[DFT-r2SCAN] amorphous InGaZnO_x (In/Ga/Zn molar ratio 10/1/1), O atom (bonded to 3 In and 1 Ga; 2.80 Å from the defect) at an O vacancy with one H 3.3 Å away (charge -1; as H on metal; the missing O was bonded to 2 Ga and 1 Zn; the metals nearest to the vacant site are Ga at 1.6 Å, In at 2.0 Å, Ga at 2.2 Å, Zn at 3.3 Å and In at 3.7 Å) (remark: not checked against measurements; a learned potential made the glass; it may ionize in a larger cell; metals trap two of the electrons, and in HSE06 such forms are almost never as stable as charge +1; includes a lasting rearrangement of the glass; without the cell's charged background, about 0.2 eV higher per unit of positive charge; with the core hole its sign may differ): initial-state O 1s binding-energy shift (relative to its element's mean in the defect-free film) = 0.19 eV, initial-state O 1s binding-energy shift (relative to the same atom without the defect) = -0.19 eV
[DFT-r2SCAN] amorphous InGaZnO_x (In/Ga/Zn molar ratio 4/1/1), O atom (bonded to 1 In, 1 Ga and 2 Zn; 3.61 Å from the defect) at an O vacancy holding one H (charge -1; as H on metal; the missing O was bonded to 2 In, 1 Ga and 1 Zn; nearest metals In at 1.7 Å, Ga at 1.8 Å, Zn at 2.3 Å, In at 2.5 Å and Zn at 3.8 Å) (remark: not checked against measurements; a learned potential made the glass; metals trap two of the electrons, and in HSE06 such forms are almost never as stable as charge +1; without the cell's charged background, about 0.2 eV higher per unit of positive charge; with the core hole its sign may differ): initial-state O 1s binding-energy shift (relative to its element's mean in the defect-free film) = 0.01 eV, initial-state O 1s binding-energy shift (relative to the same atom without the defect) = 0.09 eV
[DFT-r2SCAN] amorphous InGaZnO_x (In/Ga/Zn molar ratio 1/3/2), O atom (bonded to 2 Ga and 2 Zn; to 2 Ga and 1 Zn without the defect; 3.92 Å from the defect) at an O vacancy holding two H (charge +2; as one H on metal and a hydroxyl; the missing O was bonded to 2 Ga and 2 Zn; nearest metals Zn at 1.5 Å, Ga at 1.9 Å, Zn at 2.2 Å, Ga at 2.3 Å and Ga at 3.3 Å) (remark: not checked against measurements; a learned potential made the glass; without the cell's charged background, about 0.2 eV higher per unit of positive charge; with the core hole its sign may differ): initial-state O 1s binding-energy shift (relative to its element's mean in the defect-free film) = 0.45 eV, initial-state O 1s binding-energy shift (relative to the same atom without the defect) = 0.70 eV
[DFT-r2SCAN] amorphous InZnO_x (In/Zn = 5/1), O atom (bonded to 4 In; 2.83 Å from the defect) at interstitial H (charge -1; as H on metal; nearest metals In at 1.9 Å, In at 2.0 Å, Zn at 2.7 Å, In at 2.9 Å and In at 3.5 Å) (remark: not checked against measurements; a learned potential made the glass; usually not the lowest form at this charge; includes a lasting rearrangement of the glass; without the cell's charged background, about 0.2 eV higher per unit of positive charge; with the core hole its sign may differ): initial-state O 1s binding-energy shift (relative to its element's mean in the defect-free film) = 0.25 eV, initial-state O 1s binding-energy shift (relative to the same atom without the defect) = 0.06 eV
[DFT-r2SCAN] amorphous InGaZnO_x (In/Ga/Zn molar ratio 2/1/3), O atom (bonded to 2 Ga and 1 Zn; 3.30 Å from the defect) at interstitial H (charge +1; as a hydroxyl; nearest metals Zn at 2.6 Å, Ga at 2.8 Å, In at 2.8 Å, In at 2.8 Å and Ga at 2.9 Å) (remark: not checked against measurements; a learned potential made the glass; includes a lasting rearrangement of the glass; without the cell's charged background, about 0.2 eV higher per unit of positive charge; with the core hole its sign may differ): initial-state O 1s binding-energy shift (relative to its element's mean in the defect-free film) = -0.45 eV, initial-state O 1s binding-energy shift (relative to the same atom without the defect) = -0.18 eV
[DFT-r2SCAN] amorphous InGaZnO_x (In/Ga/Zn molar ratio 3/1/1), O atom (bonded to 1 In and 2 Ga; 2.47 Å from the defect) at an O vacancy holding one H (charge -1; as H on metal; the missing O was bonded to 2 In and 1 Ga; nearest metals In at 2.0 Å, Ga at 2.2 Å, In at 2.3 Å, In at 3.4 Å and Ga at 3.6 Å) (remark: not checked against measurements; a learned potential made the glass; metals trap two of the electrons, and in HSE06 such forms are almost never as stable as charge +1; without the cell's charged background, about 0.2 eV higher per unit of positive charge; with the core hole its sign may differ): initial-state O 1s binding-energy shift (relative to its element's mean in the defect-free film) = -0.34 eV, initial-state O 1s binding-energy shift (relative to the same atom without the defect) = 0.00 eV
[DFT-r2SCAN] amorphous Ga2O3, O atom (bonded to 3 Ga; 2.52 Å from the defect) at interstitial H (charge -1; as H on metal; nearest metals Ga at 1.6 Å, Ga at 2.3 Å, Ga at 3.0 Å, Ga at 3.1 Å and Ga at 3.2 Å) (remark: not checked against measurements; a learned potential made the glass; usually not the lowest form at this charge; without the cell's charged background, about 0.2 eV higher per unit of positive charge; with the core hole its sign may differ): initial-state O 1s binding-energy shift (relative to its element's mean in the defect-free film) = -0.15 eV, initial-state O 1s binding-energy shift (relative to the same atom without the defect) = -0.07 eV
[DFT-r2SCAN] amorphous GaZnO_x (Ga/Zn = 5/1), O atom (bonded to 3 Ga; 3.23 Å from the defect) at an O vacancy with one H 2.2 Å away (charge -1; as H on metal; the missing O was bonded to 2 Ga and 1 Zn; the metals nearest to the vacant site are Ga at 1.6 Å, Ga at 1.7 Å, Zn at 2.4 Å, Ga at 3.0 Å and Ga at 3.1 Å) (remark: not checked against measurements; a learned potential made the glass; metals trap two of the electrons; without the cell's charged background, about 0.2 eV higher per unit of positive charge; with the core hole its sign may differ): initial-state O 1s binding-energy shift (relative to its element's mean in the defect-free film) = -0.83 eV, initial-state O 1s binding-energy shift (relative to the same atom without the defect) = -0.20 eV
[DFT-r2SCAN] amorphous GaZnO_x (Ga/Zn = 1/1), O atom (bonded to 1 Ga and 2 Zn; 3.81 Å from the defect) at interstitial H (charge -1; as a hydroxyl; nearest metals Zn at 2.4 Å, Ga at 2.4 Å, Zn at 2.4 Å, Zn at 2.6 Å and Ga at 3.2 Å) (remark: not checked against measurements; a learned potential made the glass; metals trap two of the electrons; includes a lasting rearrangement of the glass; without the cell's charged background, about 0.2 eV higher per unit of positive charge; with the core hole its sign may differ): initial-state O 1s binding-energy shift (relative to its element's mean in the defect-free film) = -0.34 eV, initial-state O 1s binding-energy shift (relative to the same atom without the defect) = -0.20 eV
[DFT-r2SCAN] amorphous In-Ga-Zn oxide (In:Ga:Zn = 3:2:1), O atom (bonded to 1 In and 2 Ga; to 2 In and 2 Ga without the defect; 1.96 Å from the defect) at an O vacancy (charge +2; the missing O was bonded to 1 In, 2 Ga and 1 Zn; nearest metals Zn at 2.4 Å, Ga at 2.5 Å, In at 2.8 Å, Ga at 2.9 Å and Ga at 3.5 Å) (remark: not checked against measurements; a learned potential made the glass; without the cell's charged background, about 0.2 eV higher per unit of positive charge; with the core hole its sign may differ): initial-state O 1s binding-energy shift (relative to its element's mean in the defect-free film) = 0.88 eV, initial-state O 1s binding-energy shift (relative to the same atom without the defect) = 0.26 eV
[DFT-r2SCAN] amorphous InGaZnO_x (In/Ga/Zn molar ratio 1/3/6), O atom (bonded to 2 Ga and 1 Zn; 3.45 Å from the defect) at an O vacancy (charge 0; the missing O was bonded to 4 Zn; nearest metals Zn at 1.6 Å, Zn at 1.8 Å, Zn at 1.8 Å, Zn at 2.9 Å and Zn at 3.1 Å) (remark: not checked against measurements; a learned potential made the glass; with the core hole its sign may differ): initial-state O 1s binding-energy shift (relative to its element's mean in the defect-free film) = 0.31 eV, initial-state O 1s binding-energy shift (relative to the same atom without the defect) = -0.11 eV
[DFT-r2SCAN] a-InGaZnO4 (cooling rate 3 K/ps), O atom (bonded to 1 In and 2 Ga; 3.63 Å from the defect) at an O vacancy with one H 2.4 Å away (charge -1; as H on metal; the missing O was bonded to 2 Ga and 1 Zn; the metals nearest to the vacant site are Zn at 1.4 Å, Ga at 1.4 Å, Ga at 2.0 Å, Zn at 3.4 Å and Zn at 3.7 Å) (remark: not checked against measurements; a learned potential made the glass; it may ionize in a larger cell; metals trap two of the electrons, and in HSE06 such forms are almost never as stable as charge +1; without the cell's charged background, about 0.2 eV higher per unit of positive charge; with the core hole its sign may differ): initial-state O 1s binding-energy shift (relative to its element's mean in the defect-free film) = 0.07 eV, initial-state O 1s binding-energy shift (relative to the same atom without the defect) = -0.04 eV